DFT results

| crystal | space group | theory | magnetic moment [μB per atom] |
|---|---|---|---|
| ScZr$_{5}$Cu$_{2}$Ga$_{2}$Si$_{7}$S$_{2}$ | Pmmn | DFT-LDA | 0.00 |
| YNiIn$_{2}$ | I4mm | DFT (PBEsol) | 0.00 |
| Mg$_{20}$Sb$_{13}$ | P$\bar{1}$ | r²SCAN+rVV10 | 0.00 |
| Pd2AlBi | P4/nmm | r2SCAN meta-GGA | 0.00 |
| K3NbTeS3 | P1 | r²SCAN+rVV10 | 0.00 |
| CaNbBO | Cmcm | r2SCAN meta-GGA | 0.00 |
| V$_{2}$O$_{5}$ | Pnnm | r²SCAN+U | 0.00 |
| Ti$_{6}$Re$_{2}$Os$_{3}$Hg$_{5}$ | P4/mmm | r²SCAN+rVV10 | 0.00 |